Calculated properties

crystal & symmetry & theory & result \\
\hline
La$_2$Cu$_3$GaGe$_4$ & P$\bar{4}$m2, #115 & r²SCAN & interband ε2 (3 eV) 16; interband ε2 (5 eV) 9.3 \\
La$_2$PtAu & Amm2, #38 & r²SCAN & reflectance (450 nm) 38 %; reflectance (550 nm) 42 %; reflectance (633 nm) 54 %; reflectance (650 nm) 55 % \\
Sc$_3$O$_2$Se$_2$ & C2/m, #12 & r²SCAN & reflectance (450 nm) 19 %; reflectance (550 nm) 12 %; reflectance (633 nm) 11 %; reflectance (650 nm) 11 % \\
C12H8CdCl2N2 & C2/c & r2SCAN+rVV10 & computed band gap 2.88 eV \\
Ba$_4$PdZn$_3$ & Pmm2, #25 & r²SCAN & unscreened plasma energy of free electrons 2.59 eV; least unscreened plasma energy over polarisations 1.49 eV; lowest plasmon 6.90 eV; plasmonic quality −ε1/ε2 at 633 nm 0.68; sunlight absorbed by an opaque piece 41 %; daylight through a 10 nm film 47 % \\
Mg$_2$ZrCu & P4mm, #99 & r²SCAN & nearest neighbours (Mg–Cu) 2.72 Å; nearest neighbours (Zr–Cu) 2.80 Å; nearest neighbours (Mg–Mg) 3.11 Å \\
RbTaTeO$_6$ & P$\bar{3}$1c, #163 & r²SCAN & electron effective mass 0.77 electron masses \\
L12-ordered CoNi$_3$ & - & r²SCAN & states at the Fermi level 1.27 per eV per atom \\